DFT results

Within r2SCAN+rVV10, ZnBrF (P21/c) is found to have an E_hull of 98 meV per atom, an E_coh of 3.07 eV per atom and a ρ of 3.86 g/cc.

Within DFT-r2SCAN, HoSnGe (Cmcm) is found to have a shear modulus of 45.9 GPa, a Young modulus of 114 GPa, a ν of 0.24, a ρ of 8.45 g/cc, a B of 70.0 GPa and a universal anisotropy of 0.67.

GdHBrF (R-3m, No. 166) was studied in r2SCAN+rVV10, where its formation energy from the elements equals -2.4 eV per atom.

Ni2Rh2Ir (R-3m) was studied in DFT-r2SCAN, where its density of states at the Fermi energy equals 1.20 per eV per atom.